## YBi2O4At (P4/mmm)
HSE06 hybrid DFT results
calculated bandgap: 1.23 eV

## Ca2B8O13(OH)2 (P-1)
r2SCAN meta-GGA results
nearest-neighbour H–O distance: 0.97 Å
nearest-neighbour B–O distance: 1.35 Å
nearest-neighbour Ca–O distance: 2.37 Å

## Ba3Zn2Si2 (C2/m)
r2SCAN meta-GGA results
number of 5p electrons per barium atom in filled states: 6.0
occupied Ba 5p band center relative to the Fermi level: -14.00 eV
number of 3d electrons per zinc atom in filled states: 10
occupied Zn 3d band center relative to the Fermi level: -7.45 eV
number of 3p electrons per silicon atom in filled states: 3.9
occupied Si 3p band center relative to the Fermi level: -1.86 eV

## RbAsH2 (Pmmn)
r2SCAN meta-GGA results
energy spacing of the two uppermost valence bands: 0.37 eV

## LiCmTi2O6 (Pmc21)
r2SCAN meta-GGA results
nearest-neighbour Ti–O distance: 1.82 Å
nearest-neighbour Li–O distance: 2.04 Å
nearest-neighbour distance d(Cm–O): 2.35 Å

## Tl3DyBi2S6 (C2/m)
r²SCAN+rVV10 shifted to the HSE06 gap results
refractive index n (λ → ∞): 3.16
electronic contribution to the dielectric constant: 9.97
refractive index at 589 nm: 3.79
long-wavelength Δn: 0.043
optical anisotropy Δn (589 nm): 0.041
direct optical absorption onset E_onset at 1 μm⁻¹: 2.13 eV

## C14H14N12O6Zn (P-1)
r²SCAN+rVV10 shifted to the HSE06 gap results
direct optical absorption onset E_onset at 1 μm⁻¹: 4.18 eV
calculated blueshift of the absorption onset from the bandgap: 0.04 eV
direct optical absorption onset E_onset at 10 μm⁻¹: 4.50 eV
direct contribution to the absorption coefficient at 589 nm: 0.00 per μm
photovoltaic efficiency limit of a 0.5 μm film from direct optical transitions: 0.0 %

## K2ZnGeS4 (I-4)
r²SCAN+rVV10 results
ΔEf: -1.05 eV/atom